Calculated properties

Calculations on cubic Ni$_8$CN (No. 225) (using the Fe$_8$CN cell parameters) with r²SCAN yield a magnetization M of 0.44 μ_B/atom.

With LDA, we obtain for Cd4SnSe4Te (R3m) an electronic density of states near the Fermi level (within about 0.2 eV) of 0.149 states/eV per atom.

With GGA-PBE, we obtain for Ag2TaNbO6 (P4/m) a theoretical density of 7.796 g cm⁻³, a mean nearest-neighbor separation of 2.116 Å, a lattice constant a of 5.589 Å, a lattice parameter c of 3.994 Å and a mean bond length between the Ag site and its 8 nearest neighbours of 2.681 Å.

With PBE+D3(BJ), we obtain for trigonal WTaS$_3$Te (No. 156) an electronic density of states near the Fermi level (within about 0.2 eV) of 0.425 states/eV per atom.

Calculations on tetragonal TaVO$_4$ (No. 119) with LAK yield a magnetization M of 0.33 μ_B/atom.

Calculations on SrBi2TiO6 (R32) with LAK yield a hole effective mass (harmonic mean over directions) of 0.595 m_e.

With LDA, we obtain for a free-standing 2D crystal of VSSe (using the TiSSe cell parameters) a magnetization M of 0.30 μ_B/atom.

Calculations on CdBe4Se5 (I-4m2) with PET-OMat-S (machine-learned potential) yield a bulk modulus B of 66 GPa.